Y3Au2Zn3 [Cmcm] | r²SCAN | unscreened intraband plasma energy: 3.11 eV | lowest bare plasma energy over all polarisations: 2.54 eV | energy of the lowest-lying plasmon: 12.74 eV | LSPR quality factor −ε′/ε″ (λ = 633 nm): 1.0 | solar absorptance of an opaque sample: 34 % | VLT (10 nm film): 42 %
trigonal F6 In1 Na1 W1 [P3̄1c, trigonal] | r2SCAN+U | valence band effective density of states Nv at 300 K: 6.6e+19 per cm³ | energy separation to the next valence band of the same spin: 0.18 eV | energy spacing ΔE between the α- and β-spin valence-band tops: 1.12 eV